Simulation summary

formula & case & theory & remark & result \\
\hline
Co(acac)2 adsorbed on α-cristobalite SiO2(101) with 4.9 single silanols per nm² & molecular adsorption, coverage 0.61 nm⁻² & r2SCAN+rVV10 & - & slab deformation energy 0.22 eV; adsorbate distortion energy 0.06 eV; interaction energy of the deformed adsorbate and surface -1.57 eV; E_ads,nl (nonlocal dispersion part of the adsorption energy) -0.50 eV \\
BuSH adsorbed on 4H-SiC(0001), with one OH on each top Si atom & molecular adsorption, coverage 1.02 nm⁻² & r2SCAN+rVV10 & an idealized termination & slab deformation energy 0.04 eV; adsorbate distortion energy 0.00 eV; interaction energy of the deformed adsorbate and surface -0.57 eV; E_ads,nl (nonlocal dispersion part of the adsorption energy) -0.34 eV \\
Hf(NMe2)4 adsorbed on bare rutile TiO2(110) & molecular adsorption, coverage 0.87 nm⁻² & r2SCAN+rVV10 & partly dissociated, with a bond stretched by over 18%; the gap nearly closes, so it's sensitive to the cell and method; at best metastable, as a reacted form is lower in r2SCAN+rVV10 & slab deformation energy 3.02 eV; adsorbate distortion energy 4.12 eV; interaction energy of the deformed adsorbate and surface -9.78 eV; E_ads,nl (nonlocal dispersion part of the adsorption energy) -1.25 eV \\
Cl2 adsorption on Si(100)-2×1 with a single Cl on each atom of every dimer & molecular adsorption, coverage 0.85 nm⁻² & r2SCAN+rVV10 & at best metastable, as a reacted form is lower in r2SCAN+rVV10 & slab deformation energy 0.00 eV; adsorbate distortion energy 0.00 eV; interaction energy of the deformed adsorbate and surface -0.18 eV; E_ads,nl (nonlocal dispersion part of the adsorption energy) -0.12 eV; adsorption ΔZPE 0.01 eV; highest normal-mode wavenumber of the adsorbate in the harmonic approximation 550 cm⁻¹ \\